## first transition state in the aqueous cleavage of the Si-Si bond of SiH(OSiH3)2-SiH3 (a cluster model of silicon's native oxide) by NH2O⁻, 3 further explicit waters, etchant at 1 mol/L, associative path; at this point: Si-O forms and H transfer
B3LYP-D4/C-PCM results
length of the Si–Si bond to the leaving group: 2.342 Å
unsigned wavenumber of the imaginary mode: 173 cm-1
r(Si–O, forming): 2.298 Å
angle between the forming bond and the leaving-group bond: 78 deg

## the gas-phase reaction AlMeCl2(NCMe) → AlMeCl2 + MeCN, NCMe: acetonitrile
a collision-limit estimate on CCSD(T)//PBE0-D3(BJ) results
remark: not checked against measurements
log10 of the upper-bound first-order rate constant (s⁻¹) in the high-pressure limit at 200 °C: 6.8
log10 of the upper-bound first-order rate constant (s⁻¹) in the high-pressure limit at 300 °C: 8.7
log10 of the upper-bound first-order rate constant (s⁻¹) in the high-pressure limit at 400 °C: 10.0

## indium zinc oxide (amorphous, 2 In per 1 Zn), O atom (bonded to 2 In and 3 Zn at 1.95 to 2.64 Å), sample 4, generated by quenching, no defect introduced
r2SCAN with semicore states results
remark: such values missed their lab check; a learned potential made the glass
NQCC C_Q for ¹⁷O: 1.82 MHz

## aqueous conversion of [Ca(C2H4NO2)(OH)(H2O)5] (capped trigonal prismatic, singlet, ligand bound by 1 carboxyl O) to [Ca(C2H4NO2)(OH)(H2O)4] (octahedral, singlet, ligand bound by 1 carboxyl O), balanced by liquid water; ligand, in any protonation state: glycinate
LC-ωPBE-D3(BJ)/SMD//B3LYP-D4 with no outer waters results
remark: not checked against measurements
standard free energy change ΔG° at 25 °C: 5.5 kJ/mol

## ZB gallium arsenide, interstitial nitrogen, total magnetic moment 0 μB for q = +1 and 1 μB for q = 0, metastable configuration at q = +1
HISS results
remark: such barriers missed their lab check, and real ones can be far lower
classical thermal barrier for hole capture from the 1D configuration-coordinate model, starting charge state 0: 0.02 eV
Eb (Marcus), hole capture, q = 0: 0.02 eV

## monoclinic HfO2 [P21/c], C on O's site next to Nb on Hf's site, charge 0, spin 1/2, on the O site with 4 Hf at a mean 2.20 Å, about C1 symmetry, nucleus: O with 1 Nb at 2.03 Å and 2 Hf at 2.08 to 2.13 Å, 2.73 Å from the atom with the most spin
r2SCAN on HSE06 geometries results
remark: this charge is never the stable one; in a test radical the isotropic part was over 25% off the all-electron value
¹⁷O isotropic hyperfine coupling constant: -6.99 MHz
axial component of the ¹⁷O hyperfine tensor, (A∥ − A_iso)/2: -3.13 MHz

## amorphous SiO₂ bearing 4.1 OH groups per square nanometer, surface O atom (bonded to Si, and to Si of the adsorbate; 0.3 Å below the adsorbate-free surface's top heavy atom; one of 2 alike) beside the adsorbed product of the step O-H* + O-SiF3* → (O)2SiF2* + HF (earlier: SiF4 binds at O-H and loses F as HF), coverage = 0.69/nm2
r2SCAN ΔSCF on r2SCAN+rVV10 geometries results
remark: its lab check passed, but had no case like this; one small patch, and a learned potential made the glass; the surface is metastable, as it has a lower form; the product may have lower forms
binding energy Eb of the oxygen 1s level with respect to the vacuum level of the surface without adsorbates (calibrated to one measured line): 538.89 eV
O 1s core-level shift with respect to the substrate line: 0.68 eV
initial-state contribution to the substrate-referenced oxygen 1s binding-energy shift: 0.31 eV
relaxation contribution to the O 1s chemical shift with respect to the substrate peak: 0.37 eV

## monoclinic ZrO2 [P21/c], La on Zr's site next to Ti on Zr's site, charge -2, spin 1/2, about C1 symmetry, nucleus: Zr with 7 O at 2.05 to 2.32 Å, 3.55 Å from the atom with the most spin
HSE results
remark: not checked against measurements
⁹¹Zr quadrupole coupling constant CQ: -31.0 MHz
η_EFG: 0.51

## intermediate 2 of the OH⁻-induced Si-Si bond cleavage of SiH(SiH₃)₂-SiH₃, a cluster model of silicon, in water, 1 further explicit water, etchant at 1 mol/L, associative path; at this point: with the bond broken and a new group on the center
ωB97M-V/SMD//B3LYP-D4 results
Wiberg bond index of the Si–Si bond to the leaving group: 0.03
IAO atomic charge at the Si centre: 0.67 e
IAO charge on the leaving Si: -0.24 e
WBI(Si–O, new bond): 0.76

## bromine-doped 2H-MoTe₂ (P63/mmc) at a doping level of 2.6×10²⁰ atoms/cm³ (1% Te-site substitution), bulk layered crystal, periodic neutral dopants, undoped r2SCAN+rVV10 lattice, site symmetry m, no SOC
LAK on r2SCAN+rVV10 geometries results
remark: not checked against measurements; another form is close in energy, and other methods may prefer it; other states lie between the host-like edges
computed dopant-induced band-gap change ΔEg between host-derived band edges: 0.009 eV

## the gas-phase ion-pair formation e⁻ + SiMe3(nBu) → SiMe3⁻ + nBu⁺ (rearranged) + e⁻
CCSD(T)//ωB97X-D3(BJ) results
remark: not checked against measurements
thermochemical threshold at 0 K: 10.05 eV

## O₃ adsorbed on Rh(111) with a precoverage of 9.9 CO nm⁻², A = 1.01 nm²
RPBE//rev-vdW-DF2 results
remark: the same calculation in rev-vdW-DF2 missed its lab check on clean surfaces; it may split as it lands
Ead (negative = bound): -0.68 eV

## F₂/chlorinated rutile-TiO₂(110) (Cl_t 2.6 nm⁻², Cl_br 2.6 nm⁻²), non-dissociative adsorption, θ = 0.87 nm⁻²
r2SCAN+rVV10 results
remark: at best metastable, as a reacted form is lower in r2SCAN+rVV10
surface distortion energy: 0.02 eV
adsorbate distortion energy: 0.03 eV
interaction energy between the deformed adsorbate and the deformed surface: -0.38 eV
nonlocal dispersion contribution to the adsorption energy: -0.15 eV
ΔE_ZPE on adsorption: 0.02 eV
highest-frequency harmonic mode of the adsorbate: 787 cm-1

## Zr diffusion along the Σ5 (310)[001] symmetric tilt grain boundary in fcc Cu
GGA-PBEsol results
remark: the same calculation in r2SCAN missed its lab check
solute segregation energy from the preferred site in bulk copper (negative for binding): -1.69 eV

## gas-phase oxygen transfer Ir(Me-amd)(CO) + N2O → IrO(Me-amd)(CO) + N2, Me-amd: N,N'-dimethylacetamidinate
PW6B95-D3(BJ)//ωB97X-D3(BJ) results
remark: the same calculation in ωB97M-V missed its lab check on activation energies; strong spin-orbit coupling is left out; a far lower saddle may exist
enthalpy of the singlet transition state relative to the separated reactants at 298 K: 1.5 kJ/mol

## amorphous HfO₂ sandwiched between TiN(001) electrodes, added O atom (bonded to 2 Hf at 1.95 to 2.03 Å and 1 Ti at 2.01 Å; 1.9 Å into the amorphous HfO2 from the electrode's outer plane) at interstitial O (1.9 Å into the amorphous HfO2 from the electrode's outer plane) in a stack
r2SCAN ΔSCF results
remark: atoms' shifts narrowly missed their lab check; one small model of the interface; the stack has a lower, rebuilt form; includes a wider rearrangement of the stack; atoms move off their sites; the shift's zero is unsure by a few tenths of an eV
O 1s BE shift (reference: mean peak position in defect-free amorphous HfO₂, 3–5.5 Å from the metal): -0.54 eV